Calculated properties

Q: What does r2SCAN+rVV10 give for (Ca, Hf) co-doped layered hexagonal AlN with 16.7% Ca and 16.7% Hf on the cation sites, layers held flat (Al$_{32}$Ca$_{8}$Hf$_{8}$N$_{48}$ SQS supercell, one configuration, coherent with wurtzite (0001) at +3% biaxial strain) (remark: not checked against measurements)?
A: The total energy relative to the wurtzite-structure film is 149.0 meV per formula unit.

Task: estimate the r²SCAN result for layered hexagonal ZnO doped with 25 cat% Ca, held flat (Zn$_{36}$Ca$_{12}$O$_{48}$ SQS supercell, one configuration, coherent with wurtzite (0001) at +3% biaxial strain) (remark: not checked against measurements).
Answer: total energy relative to the wurtzite-structure film 70.9 meV per formula unit

Task: estimate the r2SCAN+rVV10 result for layered hexagonal (held flat) AlN with Ca on 8.33% of the cation sites and Zr on 8.33% of the cation sites (clamped to the wurtzite phase's (0001) plane at -3% biaxial strain, one quasi-random Al40Ca4Zr4N48 cell) (remark: not checked against measurements).
Answer: total energy relative to the wurtzite-structure film 581.2 meV per formula unit

Task: estimate the r²SCAN result for layered hexagonal (held flat) AlN with Mg on 8.33% of the cation sites and Si on 8.33% of the cation sites (clamped to the wurtzite phase's (0001) plane at +1% biaxial strain, one quasi-random Al40Mg4Si4N48 cell) (remark: not checked against measurements).
Answer: total energy relative to the wurtzite-structure film 353.7 meV per formula unit

Task: estimate the LDA result for silicon-doped, cation-deficient Al$_{0.75}$Sc$_{0.25}$N, hexagonal BN-like polymorph with planarity enforced, 6.25% dopant and 2.08% compensating vacancies on cation sites (Al$_{32}$Sc$_{12}$Si$_{3}$N$_{48}$ SQS supercell, one configuration, coherent with wurtzite (0001) at -3% biaxial strain) (remark: not checked against measurements).
Answer: total energy relative to the wurtzite-structure film 458.6 meV per formula unit

Q: What does HSE06 on r2SCAN+rVV10 geometries give for (Ca, Zr) co-doped layered hexagonal AlN with 16.7% Ca and 16.7% Zr on the cation sites, layers held flat (Al$_{32}$Ca$_{8}$Zr$_{8}$N$_{48}$ SQS supercell, one configuration, coherent with wurtzite (0001) at -1% biaxial strain) (remark: not checked against measurements)?
A: The total energy relative to the wurtzite-structure film is 362.1 meV per formula unit.

Q: What does PBEsol give for (Mg, Si) co-doped layered hexagonal AlN with 16.7% Mg and 16.7% Si on the cation sites, layers held flat (Al$_{32}$Mg$_{8}$Si$_{8}$N$_{48}$ SQS supercell, one configuration, coherent with wurtzite (0001) at +3% biaxial strain) (remark: not checked against measurements)?
A: The total energy relative to the wurtzite-structure film is 203.1 meV per formula unit.

Task: estimate the r2SCAN+rVV10 result for (Zn, Hf) co-doped layered hexagonal AlN with 8.33% Zn and 8.33% Hf on the cation sites, layers held flat (Al$_{40}$Zn$_{4}$Hf$_{4}$N$_{48}$ SQS supercell, one configuration, coherent with wurtzite (0001) at -1% biaxial strain) (remark: not checked against measurements).
Answer: total energy relative to the wurtzite-structure film 430.1 meV per formula unit

Q: What does PBEsol give for silicon-doped, cation-deficient AlN, hexagonal BN-like polymorph with planarity enforced, 6.25% dopant and 2.08% compensating vacancies on cation sites (Al$_{44}$Si$_{3}$N$_{48}$ SQS supercell, one configuration, coherent with wurtzite (0001) at -3% biaxial strain) (remark: not checked against measurements)?
A: The total energy relative to the wurtzite-structure film is 599.9 meV per formula unit.

Task: estimate the HSE06 on r2SCAN+rVV10 geometries result for layered hexagonal (held flat) Al0.75Sc0.25N with Hf on 6.25% of the cation sites and compensating vacancies on 2.08% of the cation sites (clamped to the wurtzite phase's (0001) plane at -3% biaxial strain, one quasi-random Al32Sc12Hf3N48 cell) (remark: not checked against measurements).
Answer: total energy relative to the wurtzite-structure film 385.0 meV per formula unit